When Li on Ga's site next to interstitial H in wurtzite GaN [P63mc] (charge +1, spin 1, about Cs symmetry, nucleus: Ga with 4 N at 1.93 to 1.95 Å, 1.95 Å from the atom with the most spin, mean of 2 alike, the higher in isotropic coupling's size of 2 such) is calculated with DD-PBE0 on HSE06 geometries (remark: the isotropic part lacks core polarization), the isotropic hyperfine parameter a(⁶⁹Ga) is -54.7 MHz and the Ga-69 dipolar hyperfine constant A_dip (A∥ = A_iso + 2A_dip) is 1.29 MHz.